First-principles data

At the hybrid DFT (HSE06) level, Cr on Ga's site in CuAu-ordered GaAlAs2 in P-4m2 (an ordered alloy) shows a closest chromium–arsenic distance, charge state +1 of 2.44 Å, a displacement of Cr from the lattice site in charge state +1 of 0.05 Å, a closest chromium–arsenic distance, charge state 0 of 2.47 Å, a displacement of Cr from the lattice site in charge state 0 of 0.03 Å, a closest chromium–arsenic distance, charge state -1 of 2.49 Å and a displacement of Cr from the lattice site in charge state -1 of 0.02 Å.